crystal & space group & system & functional & calculated E$_{gap}$ [eV] \\
\hline
YSc$_{3}$AlN$_{5}$ & Imm2 & (010) biaxial strain, ε = +1.2% & PBEsol & 0.1 \\